We ran HSE06 on CsPN2 (C2/c) and found that its volume is 20.1 Å³/atom.

When HgBH3Te (I-4) is calculated with r²SCAN+rVV10, the magnetic moment is 0.00 μB/atom.

We ran PBEsol on Cr3Th4N8 (I4/mmm) and found that its density is 10.49 g/cm³, its energy above competing phases is -7 meV/atom and its states at Fermi level is 0.39 per eV per atom.

We ran r2SCAN on Na3AgCd2Bi2O (Immm) and found that its bulk modulus is 34 GPa.

We ran r2SCAN on LaAl3C3 (P63/mmc) and found that its density is 4.51 g/cm³, its energy above competing phases is 39 meV/atom, its cohesive energy is 5.63 eV/atom and its states at Fermi level is 0.06 per eV per atom.

We ran r2SCAN on ErMn3B2 (P6/mmm) (remark: 4f moments left out) and found that its largest atomic moment is 2.32 μB, its magnetisation is 1.08 T, its size of the spin polarisation at Fermi level is 47 % and its lead of parallel spins over the best other order is 43 meV per magnetic atom.

We ran LDA on Mn4NiRhGaSi (Pmm2) and found that its twist of the spin spiral, by the generalised Bloch theorem is 199 ° per nm.

When Al2NbO5 (P21/c) is calculated with r2SCAN, the density is 4.88 g/cm³, the energy above competing phases is 47 meV/atom and the cohesive energy is 6.54 eV/atom.